## FeCo₅Pd₂ (11-20) (space group P3m1), film thickness 6.4 Å
HSE06 hybrid DFT results
remark: doubtful: the cells may be in different spin or electronic states, so their differences needn't come from the stated change
E_vac − EF: 4.30 eV

## Ti₂Nb, (001) thin film, approximately 13 Å thick
HSE06 hybrid DFT results
E_vac − EF: 3.37 eV

## Ca₃Ir₂Zn₃ (001) (space group Cmcm), film thickness 22.2 Å
r²SCAN+SOC results
E_vac − EF: 3.85 eV

## ordered W₁.₅Mo₀.₅Cr (101) (space group P4/mmm), film thickness 11.6 Å
DFT-LDA results
E_vac − EF: 4.44 eV